Calculations on cubic AgNiMg2 (Fm-3m) (same cell size and shape as Mg2PtAg) with HSE06 hybrid DFT yield a magnetization M of 0.00 μB per atom. With LDA (VWN), we obtain for tetragonal AlFe2 (I4/mmm) a magnetization M of 1.09 μB per atom. With r2SCAN+SOC, we obtain for tau-manganese aluminum (P4/mmm) (ε_[100] = +0.5%, uniaxial) a magnetization M of 1.35 μB per atom. Calculations on ilmenite-type NiMnO3 (R-3) with MS1 yield a magnetization M of 0.20 μB per atom. In experiments on it, the saturation moment per atom is 0.14 μB (ilmenite, approximate, per formula unit). With HSE06 hybrid DFT, we obtain for orthorhombic ZrHfFe2Mn2Si4 (C222) (shear strain of +5.4% between the [010] and [001] directions) a magnetization M of 1.17 μB per atom. With DFT-LDA, we obtain for Co7Ga (Fm-3m) a magnetization M of 1.21 μB per atom. With HSE06 hybrid DFT, we obtain for orthorhombic MnCdTe2 (Pmm2) (same cell size and shape as CdZnTe2) a magnetization M of 1.25 μB per atom. Calculations on θ-manganese mononitride (under biaxial strain of +1.6% in the (001) plane) with DFT (PBEsol) yield a magnetization M of 0.00 μB per atom.